Calculated properties

gallium arsenide, (110)-oriented surface, d_slab = 10.2 Å; DFT-PBE; ionization potential 4.94 eV; vs experiment: ionisation energy 5.47 eV ((110) face, 300 K, photoelectric threshold)
GaLuO3 [C2/m, No. 12], (001)-oriented surface, d_slab = 6.0 Å; DFT (r2SCAN); ionization potential 6.62 eV
WSBr [F-43m, No. 216], (001)-oriented surface, d_slab = 5.0 Å; HSE06@PBE; ionization potential 4.67 eV
HfO2, (100) film, about 9 Å thick; DFT-PBEsol; ionization potential 5.11 eV
WMoTe4 [Cm], sheet, 1 layer; r2SCAN+rVV10; ionization potential 4.98 eV
lithium gallate [P4_12_12, No. 92], (001)-oriented surface, d_slab = 9.6 Å; HSE06@PBE; ionization potential 7.70 eV
In3Al2As4Sb [Cm], (010) surface, 8.5 Å film; HSE06+D3(BJ); ionization potential 5.45 eV
Sb2AsPO8, isolated sheet; DFT-PBEsol (remark: doubtful); ionization potential 6.58 eV